Computed values

Formula, Space group, System, Method, Remark, Result, experimental value
rhombohedral RbCl, R3m, -, HISS, -, calculated smallest direct gap 6.660 eV; hole mass (harmonic mean over directions) 1.957 m_e, "RbCl (rocksalt, Fm-3m): band gap 8.2 eV (80 K, direct, Γ15(3/2)-Γ1 interband threshold, optical absorption)"
Ba3Au4In2, C2/m, -, PET-OMAD-S (machine-learned potential), -, energy of formation -0.60 eV per atom, -
orthorhombic HfTi3SiC2, Cmcm, -, PBEsol, -, energy of formation -0.86 eV per atom, -
orthorhombic Ba3ZrTi2O9, Amm2, at p = 6 GPa, r²SCAN-L, doubtful, hole mass (harmonic mean over directions) 1.452 m_e, -
CuAuLi8, I41/a, +1% biaxial strain in the (001) plane, r²SCAN+SOC, -, density of states within about 0.4 eV of the Fermi level 0.341 states/eV per atom, -
monoclinic C3H9ClGe, P2_1/m, -, HSE06+D3, -, density 1.589 g/cm³; mean distance to the nearest neighbour 1.230 Å; lattice constant a 6.267 Å; lattice constant b 7.694 Å; lattice constant c 6.642 Å; β of the conventional cell 91.05 °, -
rhombohedral TiSnPtS6, R3, -, rev-vdW-DF2, -, calculated band gap 0.54 eV, -
orthorhombic Ag3Cu3Ga2, Pmmm, -, PBEsol, -, volume 14.3 Å³ per atom, -